DFT results

GaPb [R-3m, no. 166], on the lattice of AlPb / optB86b-vdW / DOS within ~0.2 eV of E_F: 0.444 states/eV per atom / average Fermi velocity: 12.21 10⁵ m/s
copper dialuminide [I4/mmm, no. 139], -1.2% biaxial strain in the (001) plane / PW91 / DOS within ~0.2 eV of E_F: 0.343 states/eV per atom / average Fermi velocity: 11.44 10⁵ m/s
In2GaSbAs2 [P3m1, no. 156] / PBEsol / DOS within ~0.2 eV of E_F: 0.080 states/eV per atom
SiIn [I-4m2, no. 119], at 0.5 GPa / PBE / DOS within ~0.2 eV of E_F: 0.470 states/eV per atom / average Fermi velocity: 10.36 10⁵ m/s
ScNb3 [P2/m] / PBEsol / DOS within ~0.2 eV of E_F: 1.327 states/eV per atom
Co2Pt2SiGe [P-6m2], at 4 GPa / revPBE / DOS within ~0.2 eV of E_F: 0.592 states/eV per atom
TiSnSe2Te2, two-dimensional crystal, on the lattice of HfSnSe2Te2 / PBE / DOS within ~0.2 eV of E_F: 0.332 states/eV per atom
GaVS4 [Cmmm, no. 65] / r2SCAN (remark: doubtful) / DOS within ~0.2 eV of E_F: 0.332 states/eV per atom
In2Cu [P4/mmm], at 20 GPa / LDA / DOS within ~0.2 eV of E_F: 0.290 states/eV per atom
LiMgSn [P63/mmc, no. 194] / LDA (VWN) / DOS within ~0.2 eV of E_F: 0.387 states/eV per atom
Fe3Al [Fm-3m], at 12 GPa / PBEsol (remark: doubtful) / DOS within ~0.2 eV of E_F: 0.848 states/eV per atom / degree of spin polarisation around E_F: -21.64 %
CoNiCuAl3 [P4mm], on the lattice of PtNiCuAl3 / PBEsol / DOS within ~0.2 eV of E_F: 0.329 states/eV per atom / degree of spin polarisation around E_F: 9.72 % / largest single-site spin moment (m_max): 0.512 μB
In6GeS [P-6m2, no. 187], at 2 GPa / PBE / DOS within ~0.2 eV of E_F: 0.411 states/eV per atom
manganese aluminum [Pm-3m, no. 221], on the lattice of MnFe / optB86b-vdW / DOS within ~0.2 eV of E_F: 1.023 states/eV per atom / average Fermi velocity: 3.010 10⁵ m/s / degree of spin polarisation around E_F: -80.87 % / largest single-site spin moment (m_max): 1.650 μB; vs experimental value: unstrained MnAl (τ, P4/mmm): ordered moment = 1.94 μB (for Mn)
δ2-molybdenum mononitride / PBE / DOS within ~0.2 eV of E_F: 0.456 states/eV per atom / average Fermi velocity: 7.070 10⁵ m/s
Ni4GeSi3 [R3, no. 146], +0.5% biaxial strain in the (0001) plane / PBEsol / DOS within ~0.2 eV of E_F: 0.339 states/eV per atom / energy difference ΔE with respect to the unstrained lattice: 0.440 meV per atom / mean in-plane normal stress in the tension-positive convention: 1.279 GPa
niobium(IV) sulfide [P-3m1, no. 164], +1% biaxial strain in the (0001) plane / LDA / DOS within ~0.2 eV of E_F: 0.584 states/eV per atom / average Fermi velocity: 4.596 10⁵ m/s
MgW [Cmmm], -2% biaxial strain in the (010) plane / WC / DOS within ~0.2 eV of E_F: 0.542 states/eV per atom
BaCaMn2O6 [P4/mmm, no. 123] / PBE (remark: not the ground state; doubtful) / DOS within ~0.2 eV of E_F: 0.243 states/eV per atom / degree of spin polarisation around E_F: 87.67 %
Ni3AgIn2 [I4mm] / PBEsol / DOS within ~0.2 eV of E_F: 0.638 states/eV per atom
RuNi [P3m1, no. 156] / RPBE / DOS within ~0.2 eV of E_F: 1.523 states/eV per atom / degree of spin polarisation around E_F: -10.51 % / largest single-site spin moment (m_max): 0.382 μB
TaTiS2Se2 [C2/m, no. 12], +1.5% biaxial strain in the (100) plane, other dimensions held / LDA / DOS within ~0.2 eV of E_F: 0.448 states/eV per atom
TiHfCN [P4/mmm, no. 123] / r2SCAN / DOS within ~0.2 eV of E_F: 0.299 states/eV per atom / average Fermi velocity: 6.710 10⁵ m/s
EuNb2O6 [P4/mmm, no. 123], -1% uniaxial strain along [001] / PBEsol (remark: doubtful) / DOS within ~0.2 eV of E_F: 0.567 states/eV per atom / degree of spin polarisation around E_F: 78.53 %
Hf3Zr2C2N3 [R3m] / PW91 / DOS within ~0.2 eV of E_F: 0.238 states/eV per atom
PbSiGe2 [P-4m2, no. 115] / LDA / DOS within ~0.2 eV of E_F: 0.103 states/eV per atom
ReSTe [P-6m2, no. 187], at 4 GPa / r2SCAN / DOS within ~0.2 eV of E_F: 0.822 states/eV per atom
AuAg7InSb [Pm] / vdW-DF-C09 (remark: doubtful) / DOS within ~0.2 eV of E_F: 0.292 states/eV per atom
TiCoCuNi [P4mm] / LDA (remark: doubtful) / DOS within ~0.2 eV of E_F: 0.759 states/eV per atom / average Fermi velocity: 1.618 10⁵ m/s
Mg2HgZnO4 [P4mm, no. 99] / r2SCAN (remark: doubtful) / DOS within ~0.2 eV of E_F: 0.024 states/eV per atom
2H-calcium digermanide, +1% biaxial strain in the (0001) plane / PBEsol / DOS within ~0.2 eV of E_F: 0.127 states/eV per atom / energy difference ΔE with respect to the unstrained lattice: 1.507 meV per atom / mean in-plane normal stress in the tension-positive convention: 1.149 GPa
LaFe2Si2 [I4/mmm, no. 139], on the lattice of LaRu2Si2 / WC / DOS within ~0.2 eV of E_F: 0.657 states/eV per atom